Calculated properties

1. tetragonal ordered Mg₀.₂Cd₀.₈O (space group I4̄): r2SCAN magnetic moment 0.00 μ_B/atom
2. orthorhombic AlCdCuTe₃ (space group C222): HSE06 magnetic moment 0.00 μ_B/atom
3. orthorhombic VPaO₅ (space group Pbcm): r2SCAN+U magnetic moment 0.00 μ_B/atom
4. tetragonal ordered In₀.₇₅Ga₀.₂₅Te (space group I4̄2m): r2SCAN magnetic moment 0.00 μ_B/atom
5. monoclinic Sc₃O₆B (space group Cm): r2SCAN magnetic moment 0.00 μ_B/atom
6. Zn5Se4S (space group R3m): HSE06+D3 magnetic moment 0.00 μ_B/atom
7. triclinic Pt₂Pb₂Rb₂O₇ (space group P1̄): HSE06 magnetic moment 0.00 μ_B/atom
8. monoclinic InAgSeS (space group Cc): r2SCAN+rVV10 magnetic moment 0.00 μ_B/atom
9. D019 GaTi₃: PBEsol magnetic moment 0.00 μ_B/atom
10. orthorhombic ordered Rb₀.₅Na₀.₅TaO₃ (space group Amm2): r2SCAN+rVV10 magnetic moment 0.00 μ_B/atom
11. tetragonal SrSbSe₂F (space group P4/nmm): rev-vdW-DF2 magnetic moment 0.00 μ_B/atom
12. orthorhombic CoVNb (space group Amm2): r2SCAN magnetic moment 0.00 μ_B/atom
13. tetragonal Bi₄InBa₄ (space group P4₂/nmc): r2SCAN magnetic moment 0.00 μ_B/atom
14. La2ZnPtO6 (space group P21/c): r2SCAN+rVV10 magnetic moment 0.00 μ_B/atom
15. orthorhombic TiCu₂O₃ (space group Cmc2₁): r2SCAN magnetic moment 0.00 μ_B/atom
16. orthorhombic BiSnLa (space group Cmcm): vdW-DF-cx magnetic moment 0.00 μ_B/atom